Simulation summary

We ran DFT-PBEsol on AlPSe4 in I-4, no. 82 and found that its harmonic mean of the directional hole effective masses is 0.685 m0, its isotropic shear modulus μ (Hill approximation) is 13.96 GPa, its isotropic Young's modulus in the Voigt–Reuss–Hill (VRH) scheme is 34.47 GPa, its stiffness matrix element C11 is 38.81 GPa and its stiffness matrix element C12 is 2.65 GPa.